First-principles data

low-density amorphous InGaZnO₄ (4.75 g/cm³), O atom (bonded to 1 In and 2 Ga; 2.81 Å from the defect) at interstitial H (charge +1; as a hydroxyl; nearest metals Zn at 2.6 Å, In at 2.6 Å, In at 2.7 Å, Ga at 3.3 Å and Ga at 3.6 Å) | r2SCAN (remark: not checked against measurements; a learned potential made the glass; includes a lasting rearrangement of the glass; without the cell's charged background, about 0.2 eV higher per unit of positive charge; with the core hole its sign may differ) | ΔEB(O 1s, initial state) with respect to the pristine-film O average: -0.33 eV | O 1s binding energy shift without final-state effects, relative to the same atom in the absence of the defect: 0.20 eV
α-cristobalite SiO₂ cut along the (101) plane and hydroxylated to 4.9 Q³ Si–OH groups per nm², etch step (*O)SiF3 + H2O(g) → *OH + SiF3(OH)(g) (H2O breaking the last Si-O back bond), 1.63 nm² cell | r2SCAN+rVV10 | product O-H bond length (new bond): 0.96 Å
gas-phase reaction InMe3 + NH3 → InMe2(NH2) + CH4 | transition-state theory on ωB97M-V//PBE0-D3(BJ) (remark: not checked against measurements; the barrier from the reactants' complex may be much higher) | decadic logarithm of the rate per molecule (s⁻¹) at T = 200 °C with 100 Pa of the co-reactant: -5.5 | decadic logarithm of the rate per molecule (s⁻¹) at T = 300 °C with 100 Pa of the co-reactant: -4.1 | decadic logarithm of the rate per molecule (s⁻¹) at T = 400 °C with 100 Pa of the co-reactant: -3.0
Si-Ge oxidation reaction of SiH₂F-GeH₃ (a molecular model of SiGe) with aqueous peroxyacetic acid, 3 further explicit waters, etchant at 1 mol/L, multistep oxidation | ωB97M-V/C-PCM//B3LYP-D4 (remark: this method missed its lab check; in ωB97M-V/SMD it lies below a neighboring minimum, so is no barrier from that side) | free energy of TS1 (Si–O formation with H transfer) relative to the isolated reactants at 25 °C: 43.0 kJ mol⁻¹
gas-phase reaction Si(tBu)F3 → SiHF3 + Me2C=CH2 | ωB97M(2)//PBE0-D3(BJ) (remark: not checked against measurements) | ΔH‡ (298 K), one step: 351.7 kJ mol⁻¹
interstitial F in amorphous Ga-Zn oxide (Ga:Zn = 2:1), at a site where it rests at charge -1 as a fluoride ion, with F bonded to Zn at 2.04 Å, Zn at 2.09 Å, Zn at 2.27 Å, Zn at 2.39 Å, Fermi level at the conduction band minimum, against ½F2 | HISS (remark: a learned potential made the glass; not checked against measurements; one site in one model) | energy required to form the defect in charge state -1: -4.31 eV
Co substituting for Ru at the metastable form of the coincidence interface of RuAl(110) with O-terminated α-quartz SiO2(0001), substituting for Ru 0.5 Å from the interface plane, one solute atom per 1.26 nm², matched at 10:6 surface cells, rotated by 0°, SiO2 strained by 1.1% and -1% | r2SCAN (remark: not checked against measurements; an idealized interface, with no sites tried inside the SiO2; the partner has distorted; the clean interface may be only metastable; the host has moments that may be an artifact; the interface was relaxed in a higher electronic state) | solute segregation energy, referenced to a substitutional site in bulk RuAl (negative values favour segregation): -0.91 eV
GaAs in F4̄3m, Cu substituting for Ga at the As core of a 90° Shockley partial, Burgers vector 1/6⟨112⟩, line along ⟨110⟩, glide plane (111), core structure: glide set, with the double-period reconstruction, one defect per 16.0 Å of line | r2SCAN | shortest bond length of Cu at the dislocation core in the -2 charge state: 2.35 Å | Löwdin charge on Cu at the dislocation core in charge state -2: 0.74 e | lowest-energy site to core center distance (q = -2): 0.7 Å | Voronoi excess volume, before segregation, of its most favourable core site at charge -2: 3.0 %
polar orthorhombic ZrO₂ (space group 29) with a cation-site Ce fraction of 6.25%, (001) film at +1% biaxial strain, one quasi-random Zr30Ce2O64 cell, uniform polarization reversal with oxygen crossing the cation planes, through Pbcm | r2SCAN (remark: the same calculation in r2SCAN+rVV10 missed its lab check; real films switch at far lower fields) | intrinsic coercive field from max. dE/dP along the path, forward switching: 14.2 MV/cm | ideal coercive field from the steepest point of the switching energy profile, backward: 14.3 MV/cm
Ti(CH₃C(CH₂)CH₃)Br₃* → TiBr₃* + CH₃C(CH₂)CH₃* on the Al-terminated Al₃Ti(110) surface | harmonic transition-state theory on optB88-vdW//rev-vdW-DF2 (remark: the same calculation in rev-vdW-DF2 missed its lab check on barriers; the program warned about an electronic state) | common logarithm of the rate constant of the back reaction in s⁻¹ per site, at 300 °C and unit coverages: 7.4
MnP-type NiSi(010) carrying a lone S adsorbate in every surface cell, 114 Å² surface cell | PBEsol + Boltzmann transport (remark: the same calculation in r2SCAN missed its lab check on pure metals) | surface diffuseness 1 − p (0 = fully specular): 0.643 | Δρ·d per surface, thick-film limit, averaged over current directions: 13.97 μΩ cm nm | thickness-normalised excess resistivity Δρ·d for one surface of a thick film, current in the [100] direction: 10.71 μΩ cm nm | thickness-normalised excess resistivity Δρ·d for one surface of a thick film, current in the [001] direction: 17.23 μΩ cm nm | defect cross-section for diffuse scattering: 28.4 Å² | Δ(ρd) at 1 defect/nm², relative to the clean surface: 6.17 μΩ cm nm
the reaction Hf(CH3NCH2)(N(CH3)2)3* → Hf(N(CH3)2)3* + CH3NCH2* on Hf/N-terminated HfN(100) | harmonic transition-state theory on rev-vdW-DF2 (remark: this method missed its lab check on barriers; the program warned about an electronic state; no saddle, as the path falls straight to the products) | log10 kf(200 °C) in s⁻¹: -0.5 | log10 kf(300 °C) in s⁻¹: 1.9 | log10 kf(400 °C) in s⁻¹: 3.5 | common logarithm of the rate constant of the back reaction in s⁻¹ per site, at 300 °C and unit coverages: 5.8
clean (110)-oriented RuAl surface, I atom (bonded to Ti, and to Ru of the surface) of intact adsorbed TiI4, coverage 1.00 per nm² | r2SCAN ΔSCF on r2SCAN+rVV10 geometries (remark: not checked against measurements; partly dissociated, with a bond stretched by over 18%; at best metastable, as a reacted form is lower) | core-level I 3d5/2 binding-energy shift (relative to I bonded to Ti in gaseous titanium tetraiodide, after adding the adsorbate-free surface's work function): -1.92 eV | initial-state part of the I 3d5/2 shift (relative to I bonded to Ti in gaseous titanium tetraiodide, after adding the adsorbate-free surface's work function): 0.17 eV | final-state (screening) part of the I 3d5/2 shift (relative to I bonded to Ti in gaseous titanium tetraiodide, after adding the adsorbate-free surface's work function): -2.09 eV
rocksalt LuTe in Fm3̄m, r2SCAN structure | LAK + Boltzmann transport with a constant relaxation time (remark: the same calculation in r2SCAN missed its lab check on Hall coefficients for a constant mean free path; without dispersion, so weakly bound layers or chains may lie too far apart; the lattice has imaginary phonons at 295 K in one or more functionals) | low-field ordinary Hall constant at 295 K (positive if hole-like): -2.44 ×10⁻¹⁰ m³/C
surface reaction SiH₂I₂(a) → SiH₂I(a) + I(a) on the Si termination of hexagonal MoSi₂(101̄1) | harmonic transition-state theory on RPBE//rev-vdW-DF2 (remark: the surface itself rearranges; the reactant is unbound in this method, so this means little) | log10 kf(200 °C) in s⁻¹: 5.9 | log10 kf(300 °C) in s⁻¹: 7.0 | log10 kf(400 °C) in s⁻¹: 7.8
gas-phase dissociation Se(SiMe3)F → Se(SiMe3) + F | B2GP-PLYP-D3(BJ)//ωB97X-D3(BJ) (remark: not checked against measurements) | ΔE_diss(0 K): 3.25 eV
clean (101̄0)-oriented AlN surface, reaction N2H4(g) → N2H3* + H* (dissociative adsorption; N2H3 goes to the Al atom and H to the N atom) at two bonded surface atoms (bare Al and bare N), 1.23 nm² cell | r2SCAN+rVV10 (remark: this method missed its lab check on barriers) | energy barrier measured from the adsorbed state: 0.48 eV | relative energy of the transition state (zero = separated reactants): -2.22 eV | reverse barrier: 1.49 eV
anatase TiO₂ with 1 Ti replaced by Te in a supercell of 8 formula units, stress-free, space group Cm, the ideal anatase cell's axes a ≤ b | PBEsol (remark: not checked against measurements; functionals disagree on whether it's polar; the cell is polar, so this may be a frozen ferroelectric's response; includes local shifts around the defects) | point-charge polarization with formal ionic charges: 4.5 μC/cm2
symmetric tilt grain boundary (307)[010] of C11b-type WSi₂ | PBEsol + Landauer transport (remark: the same calculation in r2SCAN missed its lab check on pure metals' clean boundaries; sensitive to the cell, as the crystal has few channels) | areal resistance: 7.28 fΩ m² | average reflection probability R: 55.2 % | G/A (Landauer): 0.07579 ×10¹⁵ S/m²
B substituting for Si at the coincidence interface of C54 TiSi2(001) with Si-terminated 3C-SiC(111), substituting for Si 1.1 Å from the interface plane, one solute atom per 0.59 nm², matched at 3:7 surface cells, rotated by 10.7°, SiC strained by 1.6% and 1%, with a the shortest axis and c the longest | r2SCAN (remark: not checked against measurements; an idealized interface, with no sites tried inside the SiC) | solute segregation energy, referenced to a substitutional site in bulk TiSi₂ (negative values favour segregation): -0.90 eV
reaction Ir(EtCp)* → Ir* + (EtCp)* on Si-terminated IrSi(011) (axes b < a < c) | r2SCAN+rVV10//rev-vdW-DF2 (remark: this method puts whole depositions too far uphill) | ΔrE for separately adsorbed species: 1.65 eV
Zr₃O in R32, r2SCAN structure | r2SCAN+SOC | product of bulk resistivity and electron mean free path for current along a, with constant mean free path: 59.0 ×10⁻¹⁶ Ω m² | c-axis ρ₀λ figure of merit in the constant-mean-free-path approximation: 27.0 ×10⁻¹⁶ Ω m² | product of bulk resistivity and electron mean free path ρ0λ (constant λ, conductivity averaged over directions): 42.3 ×10⁻¹⁶ Ω m²
cyclo[CH(O)CHCHCHCHCH] adsorbed on Ir(111) | rev-vdW-DF2 | net Bader charge of the adsorbate: -0.46 e | ΔWF on adsorption, 1.03 nm² per adsorbate: -1.07 eV | highest harmonic vibrational frequency of the adsorbate: 3037 cm^-1
SnF₄(001), reaction Sn* + 4 F* + 3 CH4(g) → Sn vacancy + SnF(CH3)3(g) + 3 HF(g) at a top Sn atom (originally bonded to 6 F), 1.65 nm² cell | HSE06-D3(BJ)//r2SCAN+rVV10 (remark: r2SCAN+rVV10 missed its lab check on which materials etch) | overall reaction energy, normalised to the number of atoms removed: 5.73 eV
hydroxyl-covered monoclinic HfO₂(1̄11) with OH densities of 2.3 nm⁻² (terminal) and 2.3 nm⁻² (bridging), surface Hf atom (bonded to 7 O; 1.9 Å below the surface's top heavy atom; one of 3 alike) | r2SCAN on r2SCAN+rVV10 geometries | Bader charge on Hf in the ground state: 2.65 e | Bader charge of Hf with the core hole (hole charge included): 2.79 e
sapphire (Al₂O₃), substitutional manganese on the aluminum site (MnAl), charge -1, 5 unpaired electrons, no free-carrier scattering, 1e20 defects/cm³, averaged over directions | r2SCAN + T-matrix and Boltzmann transport (remark: this method missed its lab check on dopants that give free carriers; the defect's scattering is probably a little low; leaves out scattering by the defect's spin or reorientation) | phonon thermal conductivity at 300 K with defect-induced force-constant changes but no mass difference: 35.4 W/(m·K)
organosilicate glass (SiCOH) with 25% of its bridges as Si-CH₂-Si (Si₃₂C₁₆O₄₈H₃₂ model), reaction Si-O + HBr → Si-Br + H-O of one molecule with one Si-O bond, at one 1.62 Å bond picked as typical, with the attacked Si bonded to 4 O, and the leaving O to 2 Si at an angle of 144° to the bond | r2SCAN on r2SCAN+rVV10 geometries (remark: barely checked against measurements; the glass is a bond-switching model; probably about 0.2 eV too low, to judge by coupled cluster on molecules; the attacked bond doesn't fully break) | TS energy (relative to the isolated molecule and bare glass): 1.79 eV | ETS − E(lowest state of the molecule beside the bond): 1.25 eV
PSG with a cation fraction P/(P + Si) of 1/9 (model Si₃₂P₄O₇₄), reaction Si-O + NH3 → Si-NH2 + H-O of one molecule with one Si-O bond, at one 1.62 Å bond picked as typical, with the attacked Si bonded to 4 O, and the leaving O to 2 Si at an angle of 131° to the bond | rev-vdW-DF2 on r2SCAN+rVV10 geometries (remark: not checked against measurements; the glass is a bond-switching model) | initial-state energy (molecule next to the bond) referenced to the free gas and the bare glass: -0.13 eV
O-site F dopant in amorphous InGaZnO (In/Ga/Zn = 5/1/3), mean over sites, Fermi level at the conduction band minimum, against ½F2 and ½O2 | DD-PBE0 (remark: a learned potential made the glass; not checked against measurements; some sites trap no further electrons) | energy required to form the defect in charge state +1: -0.91 eV
ordered In₀.₁₂₅Al₀.₈₇₅N in Cm, substitutional chlorine on the nitrogen site (ClN), an ordered alloy, on the 2a site with 4 Al neighbours at a mean 1.94 Å | r2SCAN (remark: this charge state isn't settled) | distance between Cl and its nearest neighbor Al in the +1 charge state: 2.34 Å | Δr(Cl) from the lattice site, q = +1: 0.08 Å
amorphous In-Ga mixed oxide with a molar In-to-Ga ratio of 1:1, metal atom (of those within 4 Å) whose 1s level changes most at an O vacancy (charge +2) | r2SCAN ΔSCF (remark: not checked against measurements; a learned potential made the glass; without the cell's charged background, about 0.2 eV higher per unit of positive charge; some sites include a lasting rearrangement of the glass) | mean Ga 2p core-level binding-energy shift over 6 Ga sites (relative to the Ga mean in the defect-free film): -0.03 eV | Ga 2p BE shift vs. the defect-free film's Ga mean (lowest of 6 Ga sites): -0.69 eV | ΔBE(Ga 2p) relative to the Ga mean in the defect-free film (max of 6 Ga sites): 0.56 eV | mean In 3d core-level binding-energy shift over 10 In sites (relative to the In mean in the defect-free film): 0.21 eV | In 3d BE shift vs. the defect-free film's In mean (lowest of 10 In sites): -0.64 eV | ΔBE(In 3d) relative to the In mean in the defect-free film (max of 10 In sites): 0.88 eV
WO₂I₂(a) → WO₂I(a) + I(a) on the W(110) facet | r2SCAN+rVV10//rev-vdW-DF2 (remark: the same calculation in rev-vdW-DF2 missed its lab check) | activation barrier relative to the adsorbed reactant: 0.18 eV | transition-state energy referenced to the vapor-phase reactant: -5.86 eV